When a shorted capacitor of polar (Pca21) HfO2 (001) between N-ended TiN(111) electrodes (8 cation planes thick, rock-salt TiN strained to fit the film, abrupt single-domain model, polarization counted from cubic fluorite) is calculated with LDA on r²SCAN+rVV10 geometries (remark: not checked against measurements; an electrode reconstructed), the out-of-plane electric field Ez inside the film (negative if antiparallel to P) is 10.2 MV/cm.
We ran harmonic transition-state theory on rev-vdW-DF2 on the reaction Mo(Cp)* → Mo(cyclo[CCHCHCHCH])* + H* on Mo/Si-terminated tetragonal MoSi2(110) (remark: this method missed its lab check on barriers) and found that its log10 of the forward rate coefficient in s⁻¹ at 200 °C is 5.2, its log10 of the forward rate coefficient in s⁻¹ at 300 °C is 6.4, its log10 of the forward rate coefficient in s⁻¹ at 400 °C is 7.2 and its log10 of the reverse rate constant in s⁻¹ at 300 °C, per site at unit coverages is 8.6.
When an O atom (in C3H10NOSn; bonded to H and Sn, and to Ga of the surface) of the adsorbed product of the step O-SnMe(NMe2)2* + H2O → O-SnMe(NMe2)(OH)* + HNMe2 (earlier: SnMe(NMe2)3 binds at O-H and loses NMe2 as HNMe2) on amorphous InGaZnO4 with 6.9 OH per nm² (coverage 0.86 per nm²) is calculated with r²SCAN+rVV10 (remark: one small patch, and a learned potential made the glass; the surface is metastable, as it has a lower form; the product may have lower forms), the internuclear distance of the oxygen-hydrogen bond is 0.97 Å, the internuclear distance of the oxygen-tin bond is 2.09 Å, the adsorbate–surface O–Ga bond length is 2.25 Å and the vertical position with respect to the top non-H surface atom prior to adsorption is -0.1 Å.
When the ligand transfer F* + MoO2Cl2 → Cl* + MoO2FCl, which hands Cl to a top Zn atom (originally bonded to 4 F and 1 O) on fluorinated wurtzite ZnO(10-10) with 11.9 F/nm² (1.34 nm² cell) is calculated with transition-state theory on HSE06-D3(BJ)//r²SCAN+rVV10 (remark: r2SCAN+rVV10 missed its lab check on barriers; a lower path may exist; other bonds change too; the surface is metastable, as it has a lower form), the lg(r/s⁻¹) per free surface site at 250 °C, starting from the gas at a pressure of 1 Torr is 4.2, the lg(r/s⁻¹) per free surface site at 350 °C, starting from the gas at a pressure of 1 Torr is 3.6, the log10 of the rate constant (s⁻¹) from the adsorbed state at 150 °C is 8.0, the log10 of the rate constant (s⁻¹) from the adsorbed state at 250 °C is 9.0 and the log10 of the rate constant (s⁻¹) from the adsorbed state at 350 °C is 9.7.
When gaseous Mg(vinyl)Cl (name: chloro(vinyl)magnesium) is calculated with binary-encounter-Bethe (BEB) theory on Hartree-Fock orbitals with an ωB97M-V threshold (remark: this method missed its lab check), the maximum total electron-impact ionization cross section is 11.0 Å².
We ran HSE06 ΔSCF on r²SCAN+rVV10 geometries on a surface Si atom (bonded to 4 O, and to O of the adsorbate; 0.3 Å below the adsorbate-free surface's top heavy atom) beside intact adsorbed AlMe2(OiPr) on bare α-quartz SiO2(0001), closed by siloxane bridges (coverage 0.70 per nm²) (remark: its lab check passed, but had no case like this) and found that its Si 2p3/2 BE (vs. E_vac of the adsorbate-free surface, one-point calibration to experiment) is 109.13 eV and its ΔEB(Si 2p3/2) relative to the substrate line is 0.10 eV.
When gaseous Si(SiH3) (name: (silyl)silicon) is calculated with binary-encounter-Bethe (BEB) theory on G0W0 levels//ωB97X-D3(BJ) (remark: not checked against measurements), the peak position of the electron-impact ionization cross section is 51 eV.
When F_ad on the Se-terminated surface of free-standing monolayer WSSe (Janus 2H) is calculated with r²SCAN+rVV10 with spin–orbit coupling (remark: such values missed their lab check), the (+/0) charge transition level above the VBM is -0.43 eV, the (+/0) charge transition level below the CBM is 2.01 eV, the CTL (+1/0) w.r.t. vacuum is -5.86 eV, the (0/−) charge transition level above the VBM is 0.32 eV, the (0/−) charge transition level below the CBM is 1.26 eV and the CTL (0/-1) w.r.t. vacuum is -5.10 eV.